SbTe2 [Cmce] by HSE06 -> calculated Eg^SOC 0.00 eV
Mg2Zn2Ga7 [C2/m] by r2SCAN -> interband contribution to ε2 at 0.5 eV 170, interband contribution to ε2 at 0.75 eV 121, interband contribution to ε2 at 1 eV 87, interband contribution to ε2 at 1.25 eV 70, interband contribution to ε2 at 1.5 eV 55, interband contribution to ε2 at 2 eV 30
ScHf2Fe4Ge4 [Immm] by r2SCAN -> Hf NQCC (absolute value) 886 MHz, maximum hafnium nuclear quadrupole resonance (NQR) frequency 189 MHz, zz component of the Fe electric-field-gradient tensor in its principal axis system -3.90 ×10²¹ V/m², EFG asymmetry parameter η at the Fe site 0.18
CuSn4S8 [F-43m] by r2SCAN -> interband contribution to ε2 at 3 eV 3.5, interband contribution to ε2 at 5 eV 10
LaSc2Cu6 [P6/mmm] by r2SCAN -> n(La 5d) per atom summed over filled states 2.7, DOS-weighted average of E − EF over occupied La 5d states -2.61 eV, n(La 4f) per atom summed over filled states 0.2, DOS-weighted average of E − EF over occupied La 4f states -1.95 eV, n(Sc 3d) per atom summed over filled states 1.8, DOS-weighted average of E − EF over occupied Sc 3d states -1.95 eV
Gd2Cu2Tl [Cmmm] by r2SCAN -> real part ε1 of the complex permittivity for 633 nm light -1.7, imaginary part of the relative permittivity at 633 nm 14
ScNbRu2 [Fm-3m] by r2SCAN -> wavelength of the reflectance dip 520 nm, reflectivity at the dip 53 %
NbRu5Ga4 [P4/mmm] by r2SCAN -> electronic DOS at the Fermi energy 0.57 per eV per atom
RbTlPbF4 [I4mm] by r2SCAN -> zz component of the Rb electric-field-gradient tensor in its principal axis system -2.34 ×10²¹ V/m², EFG asymmetry parameter η at the Rb site 0.00, Rb NQCC (absolute value) 7.55 MHz, maximum rubidium nuclear quadrupole resonance (NQR) frequency 3.78 MHz, zz component of the Tl electric-field-gradient tensor in its principal axis system -34.1 ×10²¹ V/m², EFG asymmetry parameter η at the Tl site 0.00
C13H9ClF5N [Pc] by r2SCAN+rVV10 -> electron effective mass me* at 5° from c 1.4 m_0, electron mass parallel to the b-axis 1.4 m_0, electron mass in a direction 5° away from the perpendicular to the b–c plane 6.4 m_0
ordered Rb0.5Li0.5F [C2/c] by r2SCAN -> Li NQCC (absolute value) 0.087 MHz, maximum lithium nuclear quadrupole resonance (NQR) frequency 0.046 MHz
BaLaFe2O6 [P4/mmm] by r2SCAN+U -> elastic stiffness C11 273 GPa, elastic stiffness C12 121 GPa, elastic stiffness C13 123 GPa, elastic stiffness C33 280 GPa, elastic stiffness C44 110 GPa, elastic stiffness C66 113 GPa
MgCu2-type GdAl2 by r2SCAN -> average volume per atom 20.5 Å³/atom
K3YSb2O6 [P-3m1] by r2SCAN -> electron DOS mass mde 1.3 m_0, NC (300 K) 3.5e+19 per cm³, splitting between the lowest and second-lowest conduction bands 1.04 eV, hole effective mass mh* 1.4 m_0, density of states effective mass of holes 1.3 m_0, effective valence band density of states (300 K) 3.9e+19 per cm³
FePdGa2 [P4/mmm] by r2SCAN -> average Bader volume of Fe 12.2 Å^3, average Bader volume of Pd 16.7 Å^3, average Bader volume of Ga 12.4 Å^3
Ce2Np2S7 [Imm2] by r2SCAN -> average volume per atom 22.5 Å³/atom